First-principles data

[DFT-r2SCAN] BaSi7P10 [P1], hole trapped by its own lattice distortion (remark: no self-trapped carrier was found): trapping energy = 0.00 eV
[r2SCAN+rVV10] SbAsO4 [P21/m], hole trapped by its own lattice distortion: trapping energy = 0.35 eV, level above valence band = 1.23 eV, distortion energy = 0.88 eV, hopping barrier = 0.14 eV
[DFT-r2SCAN] Mg3N2 (magnesium nitride) [Ia-3], electron trapped by its own lattice distortion (remark: no self-trapped carrier was found): trapping energy = 0.00 eV
[DFT-r2SCAN] Cu2InAlS4 [I-42m], self-trapped hole (remark: no self-trapped carrier was found): trapping energy = 0.00 eV
[DFT-r2SCAN] cooperite (platinum(II) sulfide), electron trapped by its own lattice distortion (remark: no self-trapped carrier was found): trapping energy = 0.00 eV
[DFT-r2SCAN] MgSiAsP [Cc], electron trapped by its own lattice distortion (remark: no self-trapped carrier was found): trapping energy = 0.00 eV
[r2SCAN+rVV10] ordered Cd0.5Zn0.5Te [R3m], hole trapped by its own lattice distortion (remark: no self-trapped carrier was found): trapping energy = 0.00 eV
[r2SCAN+rVV10] In4AsP3 [P-43m], self-trapped hole (remark: no self-trapped carrier was found): trapping energy = 0.00 eV
[r2SCAN+rVV10] CuTiPSe5 [P-1], self-trapped electron (remark: no self-trapped carrier was found): trapping energy = 0.00 eV
[DFT-r2SCAN] ZnAs2 [P43212], self-trapped hole (remark: no self-trapped carrier was found): trapping energy = 0.00 eV
[DFT-r2SCAN] columbite-type zinc metavanadate, electron trapped by its own lattice distortion: trapping energy = 0.35 eV, level below conduction band = 0.95 eV, distortion energy = 0.60 eV, hopping barrier = 0.10 eV
[DFT-r2SCAN] β-Ca2SiO4 [P21/c], self-trapped hole: trapping energy = 1.17 eV, level above valence band = 2.79 eV, distortion energy = 1.62 eV
[r2SCAN+rVV10] altaite (lead telluride), hole trapped by its own lattice distortion (remark: no self-trapped carrier was found): trapping energy = 0.00 eV
[DFT-r2SCAN] Ag2MgSiS4 [I-4], hole trapped by its own lattice distortion (remark: no self-trapped carrier was found): trapping energy = 0.00 eV
[DFT-r2SCAN] Al2Si2O7 [C2/c], electron trapped by its own lattice distortion: trapping energy = 0.02 eV, level below conduction band = 3.08 eV, distortion energy = 3.06 eV
[DFT-r2SCAN] Be2SnSiAs4 [I-4], hole trapped by its own lattice distortion (remark: no self-trapped carrier was found): trapping energy = 0.00 eV